Computed values

compound; space group; case; method; remark; theoretical lowest direct bandgap [eV]; expt.
B2 Br8 Mg1; P-3m1; at p = 4 GPa; HSE06@PBE; -; 2.797; -
rock salt AgBr; -; -; DFT-PBEsol; -; 2.572; AgBr (phase not stated): smallest direct gap 4.44 eV (4.2 K, exciton peak plus binding energy, optical absorption)
B1 N1; -; freestanding sheet, uniaxial ε = -1.2% along the shortest lattice translation; HSEsol; -; 6.104; -
Ge4 S1 Se1 Te2; Pm; -; DFT (LDA); -; 0.477; -
zinc blende AlP; F-43m; biaxial ε∥ = +2%, (111) plane; GW (G0W0 from PBE); -; 3.643; unstrained AlP (F-43m): smallest direct gap 3.6 eV (298 K)
ZrO2; P42/nmc; -1% biaxial strain in the (001) plane; rev-vdW-DF2; doubtful: the cell isn't fully relaxed; 4.181; ZrO2 (tetragonal, P42/nmc): smallest direct gap 5.87 eV (film, nanostructure, 5 nm layers in Al2O3 nanolaminate, Al2O3 absorption subtracted, optical transmission and reflection)
CdI2-type SiS2; P-3m1; -; HSE06@PBE; -; 2.842; -
Mg3CdO4; Pm-3m; at 1.5 GPa; HSE06@PBE; -; 4.856; -